Calculated properties

formula	symmetry	system	theory	calculated VBM–CBM gap [eV]	measured
(101̄0) C6 Li1 surface	P6/mmm, hexagonal	3.7 Å thick film	rSCAN	0.00	bulk C6 Li1 (P6/mmm): band gap = 0 eV (a metal, no gap)